Calculated properties

We ran MACE-MPA-0 (machine-learned potential) on a nanosheet of chromic chloride (biaxial strain ε∥ = +2%) and found that its energy relative to the unstrained structure is 4.757 meV atom⁻¹ and its mean in-plane stress (σxx + σyy)/2 (negative in compression) is 0.869 N/m.